Relaxed structures from a DFT study of the reaction CCl4(g) → CCl3* + Cl* (dissociative adsorption) at the two atoms of one dimer (bare As and bare As) on clean GaAs(001)-c(4×4)β

They can include metastable forms and reference structures, such as a clean host or a free molecule. Learned potentials proposed many of the starting structures, and made any amorphous part.

A slab (As38CCl4Ga24H12), relaxed in r2SCAN+rVV10 with the first 28 atoms held:
79
Lattice="11.2954 0 0 0 11.2954 0 0 0 30" pbc="T T F"
H 0.589 0.589 6
H 6.237 0.589 6
H 2.235 2.235 6
H 7.882 2.235 6
H 5.058 5.058 6
H 10.706 5.058 6
H 0.589 6.237 6
H 6.237 6.237 6
H 2.235 7.882 6
H 7.882 7.882 6
H 5.058 10.706 6
H 10.706 10.706 6
As 1.412 1.412 6.994
As 7.06 1.412 6.994
As 4.236 4.236 6.994
As 9.883 4.236 6.994
As 1.412 7.06 6.994
As 7.06 7.06 6.994
As 4.236 9.883 6.994
As 9.883 9.883 6.994
Ga 2.824 0 8.406
Ga 8.472 0 8.406
Ga 0 2.824 8.406
Ga 5.648 2.824 8.406
Ga 2.824 5.648 8.406
Ga 8.472 5.648 8.406
Ga 0 8.472 8.406
Ga 5.648 8.472 8.406
As 9.88 1.427 9.82
As 4.218 1.474 9.818
As 1.473 4.219 9.819
As 7.09 4.202 9.814
As 4.202 7.09 9.815
As 9.893 7.11 9.816
As 1.427 9.879 9.82
As 7.11 9.892 9.816
Ga 5.682 0.059 11.177
Ga 5.611 5.61 11.179
Ga 0.061 5.686 11.18
Ga 8.622 8.622 11.248
Ga 0.043 0.043 11.251
Ga 2.893 2.893 11.312
Ga 8.546 2.873 11.252
Ga 2.872 8.546 11.253
As 7.105 7.104 12.396
As 7.099 1.455 12.647
As 10.016 4.24 12.594
As 4.238 10.017 12.594
As 1.462 1.453 12.661
As 1.452 7.105 12.655
As 4.269 4.268 12.802
As 9.985 9.981 12.806
Ga 8.519 5.714 13.748
Ga 5.708 8.515 13.743
Ga 2.867 0.067 14.134
Ga 0.081 2.869 14.117
Ga 8.605 0.251 14.164
Ga 5.603 2.667 14.172
Ga 2.67 5.605 14.17
Ga 0.261 8.619 14.182
As 7.173 4.407 15.275
As 9.806 7.061 15.292
As 4.403 7.176 15.278
As 7.056 9.805 15.283
As 4.2 1.384 15.724
As 10.006 1.569 15.684
As 1.389 4.193 15.717
As 1.561 10.021 15.718
As 6.193 6.196 16.72
As 8.005 8.014 16.742
As 8.907 3.486 16.794
As 10.746 5.307 16.784
As 3.489 8.91 16.802
As 5.322 10.743 16.795
Cl 10.103 10.802 18.282
Cl 10.978 8.116 18.951
C 10.338 9.642 19.611
Cl 8.791 9.328 20.418
Cl 0.197 10.308 20.774

A slab (As38CCl4Ga24H12), relaxed in r2SCAN+rVV10 with the first 28 atoms held:
79
Lattice="11.2954 0 0 0 11.2954 0 0 0 30" pbc="T T F"
H 0.589 0.589 6
H 6.237 0.589 6
H 2.235 2.235 6
H 7.882 2.235 6
H 5.058 5.058 6
H 10.706 5.058 6
H 0.589 6.237 6
H 6.237 6.237 6
H 2.235 7.882 6
H 7.882 7.882 6
H 5.058 10.706 6
H 10.706 10.706 6
As 1.412 1.412 6.994
As 7.06 1.412 6.994
As 4.236 4.236 6.994
As 9.883 4.236 6.994
As 1.412 7.06 6.994
As 7.06 7.06 6.994
As 4.236 9.883 6.994
As 9.883 9.883 6.994
Ga 2.824 0 8.406
Ga 8.472 0 8.406
Ga 0 2.824 8.406
Ga 5.648 2.824 8.406
Ga 2.824 5.648 8.406
Ga 8.472 5.648 8.406
Ga 0 8.472 8.406
Ga 5.648 8.472 8.406
As 9.88 1.428 9.82
As 4.218 1.474 9.82
As 1.473 4.218 9.819
As 7.091 4.201 9.814
As 4.201 7.091 9.814
As 9.894 7.108 9.817
As 1.428 9.88 9.82
As 7.11 9.894 9.816
Ga 0.045 0.044 11.25
Ga 5.685 0.061 11.18
Ga 5.61 5.61 11.175
Ga 0.06 5.681 11.182
Ga 8.624 8.624 11.246
Ga 2.892 2.893 11.313
Ga 8.549 2.875 11.254
Ga 2.873 8.547 11.252
As 7.104 7.104 12.39
As 10.018 4.236 12.603
As 4.239 10.017 12.595
As 1.457 1.459 12.663
As 7.103 1.456 12.652
As 1.455 7.102 12.652
As 4.269 4.27 12.801
As 9.984 9.984 12.803
Ga 8.514 5.713 13.744
Ga 5.71 8.513 13.74
Ga 2.87 0.079 14.126
Ga 0.071 2.858 14.139
Ga 8.618 0.261 14.171
Ga 5.603 2.672 14.171
Ga 2.667 5.6 14.171
Ga 0.258 8.615 14.169
As 7.173 4.411 15.278
As 9.806 7.061 15.282
As 4.408 7.177 15.281
As 7.059 9.806 15.275
As 4.2 1.389 15.721
As 10.015 1.551 15.719
As 1.387 4.198 15.724
As 1.563 10.019 15.699
As 6.201 6.204 16.726
As 8.017 8.023 16.739
As 8.908 3.491 16.794
As 10.739 5.316 16.784
As 3.495 8.915 16.795
As 5.324 10.744 16.784
Cl 0.201 8.676 18.55
Cl 1.436 6.391 19.828
C 0.189 7.639 19.997
Cl 9.893 6.877 20.177
Cl 0.531 8.629 21.424

A slab (As38CCl4Ga24H12), relaxed in r2SCAN+rVV10 with the first 28 atoms held:
79
Lattice="11.2954 0 0 0 11.2954 0 0 0 30" pbc="T T F"
H 0.589 0.589 6
H 6.237 0.589 6
H 2.235 2.235 6
H 7.882 2.235 6
H 5.058 5.058 6
H 10.706 5.058 6
H 0.589 6.237 6
H 6.237 6.237 6
H 2.235 7.882 6
H 7.882 7.882 6
H 5.058 10.706 6
H 10.706 10.706 6
As 1.412 1.412 6.994
As 7.06 1.412 6.994
As 4.236 4.236 6.994
As 9.883 4.236 6.994
As 1.412 7.06 6.994
As 7.06 7.06 6.994
As 4.236 9.883 6.994
As 9.883 9.883 6.994
Ga 2.824 0 8.406
Ga 8.472 0 8.406
Ga 0 2.824 8.406
Ga 5.648 2.824 8.406
Ga 2.824 5.648 8.406
Ga 8.472 5.648 8.406
Ga 0 8.472 8.406
Ga 5.648 8.472 8.406
As 9.88 1.427 9.818
As 4.218 1.474 9.82
As 1.473 4.219 9.82
As 7.089 4.203 9.813
As 4.202 7.089 9.813
As 9.893 7.11 9.818
As 1.428 9.879 9.82
As 7.109 9.893 9.817
Ga 0.043 0.044 11.249
Ga 5.683 0.06 11.182
Ga 8.547 2.874 11.248
Ga 5.611 5.611 11.178
Ga 0.061 5.684 11.183
Ga 8.622 8.623 11.249
Ga 2.893 2.894 11.313
Ga 2.872 8.544 11.25
As 7.103 7.105 12.397
As 7.107 1.455 12.648
As 10.015 4.237 12.594
As 4.237 10.012 12.595
As 1.453 1.462 12.661
As 1.459 7.101 12.655
As 4.268 4.273 12.804
As 9.984 9.985 12.805
Ga 8.515 5.709 13.744
Ga 5.704 8.509 13.749
Ga 2.85 0.063 14.117
Ga 0.065 2.865 14.132
Ga 8.618 0.263 14.174
Ga 5.615 2.679 14.163
Ga 2.67 5.603 14.181
Ga 0.26 8.615 14.171
As 7.178 4.411 15.285
As 9.813 7.057 15.278
As 4.41 7.172 15.295
As 7.06 9.809 15.274
As 4.209 1.372 15.688
As 10.017 1.557 15.719
As 1.38 4.194 15.721
As 1.552 10.023 15.712
As 6.215 6.205 16.734
As 8.026 8.024 16.732
As 8.911 3.492 16.804
As 10.748 5.321 16.793
As 3.49 8.926 16.793
As 5.326 10.75 16.786
Cl 4.127 3.427 18.282
Cl 3.256 6.111 18.963
C 3.899 4.583 19.617
Cl 5.449 4.895 20.417
Cl 2.749 3.914 20.782

A slab (As38CCl4Ga24H12), relaxed in r2SCAN+rVV10 with the first 28 atoms held:
79
Lattice="11.2954 0 0 0 11.2954 0 0 0 30" pbc="T T F"
H 0.589 0.589 6
H 6.237 0.589 6
H 2.235 2.235 6
H 7.882 2.235 6
H 5.058 5.058 6
H 10.706 5.058 6
H 0.589 6.237 6
H 6.237 6.237 6
H 2.235 7.882 6
H 7.882 7.882 6
H 5.058 10.706 6
H 10.706 10.706 6
As 1.412 1.412 6.994
As 7.06 1.412 6.994
As 4.236 4.236 6.994
As 9.883 4.236 6.994
As 1.412 7.06 6.994
As 7.06 7.06 6.994
As 4.236 9.883 6.994
As 9.883 9.883 6.994
Ga 2.824 0 8.406
Ga 8.472 0 8.406
Ga 0 2.824 8.406
Ga 5.648 2.824 8.406
Ga 2.824 5.648 8.406
Ga 8.472 5.648 8.406
Ga 0 8.472 8.406
Ga 5.648 8.472 8.406
As 9.873 1.437 9.819
As 4.224 1.465 9.824
As 1.466 4.223 9.825
As 7.082 4.213 9.81
As 4.215 7.081 9.81
As 9.885 7.116 9.814
As 1.436 9.873 9.817
As 7.112 9.887 9.817
Ga 0.041 0.04 11.23
Ga 5.684 0.039 11.19
Ga 8.532 2.89 11.243
Ga 5.614 5.611 11.198
Ga 0.04 5.69 11.182
Ga 2.891 8.534 11.24
Ga 2.898 2.896 11.306
Ga 8.62 8.622 11.259
As 7.108 7.108 12.427
As 1.456 1.449 12.631
As 7.099 1.46 12.632
As 9.967 4.273 12.607
As 1.465 7.098 12.627
As 4.257 9.972 12.615
As 4.271 4.27 12.81
As 9.992 9.987 12.802
Ga 8.502 5.749 13.833
Ga 5.731 8.493 13.821
Ga 2.86 0.053 14.093
Ga 8.636 0.298 14.141
Ga 0.064 2.879 14.06
Ga 0.314 8.638 14.139
Ga 5.617 2.668 14.171
Ga 2.671 5.618 14.169
As 7.139 4.369 15.329
As 4.363 7.139 15.334
As 9.937 7.088 15.3
As 7.076 9.91 15.285
As 4.172 1.372 15.669
As 10.042 1.589 15.661
As 1.379 4.163 15.658
As 1.563 10.034 15.703
As 8.003 7.995 16.546
As 8.925 3.465 16.801
As 10.797 5.269 16.783
As 3.47 8.923 16.814
As 5.286 10.79 16.789
As 5.837 5.836 16.928
Cl 4.325 4.326 17.556
Cl 9.576 10.421 17.839
C 8.756 8.901 18.204
Cl 9.863 7.776 19.01
Cl 7.339 9.192 19.249

A slab (As38CCl4Ga24H12), relaxed in r2SCAN+rVV10 with the first 28 atoms held:
79
Lattice="11.2954 0 0 0 11.2954 0 0 0 30" pbc="T T F"
H 0.589 0.589 6
H 6.237 0.589 6
H 2.235 2.235 6
H 7.882 2.235 6
H 5.058 5.058 6
H 10.706 5.058 6
H 0.589 6.237 6
H 6.237 6.237 6
H 2.235 7.882 6
H 7.882 7.882 6
H 5.058 10.706 6
H 10.706 10.706 6
As 1.412 1.412 6.994
As 7.06 1.412 6.994
As 4.236 4.236 6.994
As 9.883 4.236 6.994
As 1.412 7.06 6.994
As 7.06 7.06 6.994
As 4.236 9.883 6.994
As 9.883 9.883 6.994
Ga 2.824 0 8.406
Ga 8.472 0 8.406
Ga 0 2.824 8.406
Ga 5.648 2.824 8.406
Ga 2.824 5.648 8.406
Ga 8.472 5.648 8.406
Ga 0 8.472 8.406
Ga 5.648 8.472 8.406
As 9.878 1.428 9.812
As 4.22 1.472 9.825
As 1.473 4.22 9.81
As 7.082 4.214 9.818
As 4.206 7.091 9.808
As 9.89 7.11 9.825
As 1.426 9.881 9.819
As 7.107 9.89 9.811
Ga 0.022 0.031 11.244
Ga 5.682 0.047 11.189
Ga 8.527 2.854 11.245
Ga 5.611 5.629 11.19
Ga 0.075 5.684 11.181
Ga 2.884 8.551 11.247
Ga 2.89 2.907 11.307
Ga 8.605 8.62 11.258
As 7.086 7.121 12.429
As 1.461 1.443 12.628
As 9.998 4.245 12.574
As 1.459 7.119 12.641
As 4.248 9.999 12.61
As 7.098 1.439 12.651
As 4.28 4.274 12.794
As 9.962 9.979 12.803
Ga 8.507 5.704 13.757
Ga 5.709 8.523 13.827
Ga 2.854 0.064 14.114
Ga 11.283 2.76 14.06
Ga 8.574 0.223 14.198
Ga 5.63 2.688 14.17
Ga 2.774 5.701 14.154
Ga 0.231 8.598 14.17
As 7.131 4.43 15.276
As 9.759 7.12 15.265
As 4.406 7.218 15.405
As 7.02 9.83 15.392
As 1.26 4.294 15.515
As 4.169 1.421 15.658
As 9.992 1.534 15.724
As 1.513 10.039 15.667
As 10.704 5.347 16.716
As 8.881 3.504 16.752
As 5.244 10.816 16.845
As 6.207 6.23 16.86
As 7.985 8.046 16.878
As 3.412 8.982 16.863
Cl 2.557 3.68 18.359
Cl 5.872 8.368 18.69
Cl 5.283 2.954 19.046
C 3.959 3.99 19.239
Cl 4.24 5.55 19.807

A slab (As38CCl4Ga24H12), relaxed in r2SCAN+rVV10 with the first 28 atoms held:
79
Lattice="11.2954 0 0 0 11.2954 0 0 0 30" pbc="T T F"
H 0.589 0.589 6
H 6.237 0.589 6
H 2.235 2.235 6
H 7.882 2.235 6
H 5.058 5.058 6
H 10.706 5.058 6
H 0.589 6.237 6
H 6.237 6.237 6
H 2.235 7.882 6
H 7.882 7.882 6
H 5.058 10.706 6
H 10.706 10.706 6
As 1.412 1.412 6.994
As 7.06 1.412 6.994
As 4.236 4.236 6.994
As 9.883 4.236 6.994
As 1.412 7.06 6.994
As 7.06 7.06 6.994
As 4.236 9.883 6.994
As 9.883 9.883 6.994
Ga 2.824 0 8.406
Ga 8.472 0 8.406
Ga 0 2.824 8.406
Ga 5.648 2.824 8.406
Ga 2.824 5.648 8.406
Ga 8.472 5.648 8.406
Ga 0 8.472 8.406
Ga 5.648 8.472 8.406
As 9.88 1.428 9.82
As 4.217 1.474 9.818
As 1.473 4.219 9.82
As 7.09 4.201 9.814
As 4.202 7.09 9.815
As 9.892 7.11 9.815
As 1.428 9.879 9.82
As 7.11 9.893 9.816
Ga 5.681 0.059 11.177
Ga 5.612 5.611 11.177
Ga 0.06 5.686 11.179
Ga 8.623 8.623 11.249
Ga 0.044 0.043 11.25
Ga 2.893 2.892 11.313
Ga 8.548 2.873 11.253
Ga 2.873 8.547 11.255
As 7.104 7.105 12.396
As 7.098 1.455 12.647
As 10.015 4.242 12.595
As 4.237 10.018 12.596
As 1.462 1.453 12.663
As 1.45 7.105 12.654
As 4.269 4.268 12.802
As 9.984 9.982 12.806
Ga 8.517 5.716 13.749
Ga 5.707 8.515 13.743
Ga 2.865 0.068 14.139
Ga 0.079 2.869 14.119
Ga 8.604 0.252 14.163
Ga 5.602 2.666 14.173
Ga 2.667 5.602 14.167
Ga 0.264 8.622 14.18
As 7.17 4.408 15.275
As 9.806 7.062 15.292
As 4.402 7.176 15.279
As 7.056 9.804 15.283
As 4.202 1.383 15.727
As 10.002 1.57 15.685
As 1.387 4.193 15.719
As 1.559 10.019 15.725
As 6.192 6.197 16.721
As 8.005 8.012 16.742
As 8.904 3.488 16.794
As 10.744 5.307 16.78
As 3.492 8.908 16.803
As 5.325 10.742 16.798
Cl 10.089 10.813 18.301
Cl 10.977 8.126 18.931
C 10.315 9.632 19.612
Cl 8.763 9.289 20.398
Cl 0.158 10.284 20.8

A slab (As38CCl4Ga24H12), relaxed in r2SCAN+rVV10 with the first 28 atoms held:
79
Lattice="11.2954 0 0 0 11.2954 0 0 0 30" pbc="T T F"
H 0.589 0.589 6
H 6.237 0.589 6
H 2.235 2.235 6
H 7.882 2.235 6
H 5.058 5.058 6
H 10.706 5.058 6
H 0.589 6.237 6
H 6.237 6.237 6
H 2.235 7.882 6
H 7.882 7.882 6
H 5.058 10.706 6
H 10.706 10.706 6
As 1.412 1.412 6.994
As 7.06 1.412 6.994
As 4.236 4.236 6.994
As 9.883 4.236 6.994
As 1.412 7.06 6.994
As 7.06 7.06 6.994
As 4.236 9.883 6.994
As 9.883 9.883 6.994
Ga 2.824 0 8.406
Ga 8.472 0 8.406
Ga 0 2.824 8.406
Ga 5.648 2.824 8.406
Ga 2.824 5.648 8.406
Ga 8.472 5.648 8.406
Ga 0 8.472 8.406
Ga 5.648 8.472 8.406
As 9.88 1.427 9.819
As 4.218 1.473 9.82
As 1.474 4.218 9.82
As 7.09 4.201 9.814
As 4.201 7.091 9.814
As 9.894 7.109 9.817
As 1.428 9.879 9.82
As 7.108 9.894 9.817
Ga 0.045 0.045 11.25
Ga 5.681 0.06 11.182
Ga 5.609 5.611 11.176
Ga 0.062 5.684 11.181
Ga 8.624 8.624 11.247
Ga 2.893 2.892 11.313
Ga 8.547 2.871 11.25
Ga 2.875 8.548 11.253
As 7.103 7.105 12.391
As 10.018 4.235 12.593
As 4.236 10.018 12.602
As 1.459 1.457 12.663
As 7.102 1.455 12.652
As 1.457 7.103 12.652
As 4.271 4.27 12.801
As 9.984 9.984 12.803
Ga 8.512 5.706 13.736
Ga 5.714 8.517 13.745
Ga 2.858 0.071 14.138
Ga 0.079 2.869 14.127
Ga 8.614 0.257 14.17
Ga 5.603 2.67 14.172
Ga 2.673 5.604 14.172
Ga 0.262 8.618 14.17
As 7.177 4.408 15.279
As 9.808 7.055 15.266
As 4.411 7.176 15.279
As 7.06 9.808 15.285
As 4.197 1.389 15.721
As 10.017 1.563 15.701
As 1.39 4.199 15.722
As 1.552 10.016 15.72
As 6.206 6.203 16.724
As 8.029 8.015 16.733
As 8.915 3.495 16.796
As 10.744 5.325 16.782
As 3.492 8.911 16.797
As 5.315 10.747 16.787
Cl 8.691 0.137 18.545
Cl 6.467 1.26 20.021
C 7.709 11.294 20.025
Cl 6.939 9.697 20.093
Cl 8.756 0.201 21.437

A slab (As38CCl4Ga24H12), relaxed in r2SCAN+rVV10 with the first 28 atoms held:
79
Lattice="11.2954 0 0 0 11.2954 0 0 0 30" pbc="T T F"
H 0.589 0.589 6
H 6.237 0.589 6
H 2.235 2.235 6
H 7.882 2.235 6
H 5.058 5.058 6
H 10.706 5.058 6
H 0.589 6.237 6
H 6.237 6.237 6
H 2.235 7.882 6
H 7.882 7.882 6
H 5.058 10.706 6
H 10.706 10.706 6
As 1.412 1.412 6.994
As 7.06 1.412 6.994
As 4.236 4.236 6.994
As 9.883 4.236 6.994
As 1.412 7.06 6.994
As 7.06 7.06 6.994
As 4.236 9.883 6.994
As 9.883 9.883 6.994
Ga 2.824 0 8.406
Ga 8.472 0 8.406
Ga 0 2.824 8.406
Ga 5.648 2.824 8.406
Ga 2.824 5.648 8.406
Ga 8.472 5.648 8.406
Ga 0 8.472 8.406
Ga 5.648 8.472 8.406
As 9.879 1.428 9.82
As 4.219 1.473 9.82
As 1.474 4.218 9.818
As 7.09 4.202 9.815
As 4.202 7.09 9.814
As 9.892 7.11 9.816
As 1.427 9.88 9.82
As 7.11 9.893 9.816
Ga 5.686 0.061 11.18
Ga 5.61 5.611 11.179
Ga 0.059 5.683 11.177
Ga 8.622 8.623 11.248
Ga 0.042 0.044 11.251
Ga 2.893 2.893 11.312
Ga 8.546 2.872 11.253
Ga 2.873 8.547 11.252
As 7.104 7.105 12.396
As 10.017 4.239 12.594
As 1.455 7.099 12.648
As 4.24 10.016 12.594
As 1.453 1.462 12.661
As 7.105 1.452 12.655
As 4.268 4.27 12.802
As 9.98 9.985 12.806
Ga 8.514 5.708 13.743
Ga 5.714 8.519 13.748
Ga 2.868 0.081 14.117
Ga 0.067 2.868 14.133
Ga 8.618 0.261 14.183
Ga 5.605 2.671 14.17
Ga 2.667 5.603 14.173
Ga 0.251 8.606 14.163
As 7.176 4.403 15.279
As 9.805 7.055 15.284
As 4.407 7.173 15.275
As 7.06 9.806 15.292
As 4.191 1.39 15.716
As 10.022 1.562 15.716
As 1.384 4.2 15.724
As 1.569 10.006 15.684
As 6.196 6.193 16.721
As 8.014 8.005 16.743
As 8.911 3.488 16.802
As 10.743 5.322 16.795
As 3.485 8.907 16.794
As 5.305 10.747 16.783
Cl 10.799 10.119 18.283
Cl 8.108 11.005 18.923
C 9.635 10.386 19.602
Cl 9.322 8.861 20.449
Cl 10.295 0.278 20.735
